Calculated properties

Q: What does self-consistent phonons (a learned potential corrected by r2SCAN, on DFT's structure as the potential relaxed it when warm) give for half-Heusler HoNiSb?
A: The F_vib(600 K, SCPH, r2SCAN-corrected MLIP) is -176.2 meV atom⁻¹, the V(600 K) from SCPH with an ML potential corrected to r²SCAN is 21.13 Å³/atom, the vibrational anharmonicity σ at 600 K calculated by SCPH with an r2SCAN-corrected machine-learning force field is 0.24 and the anharmonicity measure σ^A at 600 K without zero-point motion (SCPH, r2SCAN-corrected potential) is 0.24.

Q: What does self-consistent phonons (a learned potential corrected by r2SCAN+rVV10, on DFT's structure as the potential relaxed it when warm) give for tetragonal BaGe2As2 (#105)?
A: The F_vib(600 K, SCPH, r2SCAN-corrected MLIP) is -185.2 meV atom⁻¹, the V(600 K) from SCPH with an ML potential corrected to r²SCAN is 27.01 Å³/atom and the σ^A (600 K, SCPH, r²SCAN+rVV10-corrected ML potential) is 0.28.